DFT-HSE06 run on silicon carbodiimide nitride (Si2CN4) (Aea2), gadolinium substituting for carbon finished: d_NN(Gd–N) at q = +3 = 2.35 Å, magnitude of the Gd displacement from its lattice site for defect charge +3 = 2.25 Å, d_NN(Gd–N) at q = +2 = 2.22 Å, magnitude of the Gd displacement from its lattice site for defect charge +2 = 2.45 Å, d_NN(Gd–N) at q = +1 = 2.18 Å, magnitude of the Gd displacement from its lattice site for defect charge +1 = 2.34 Å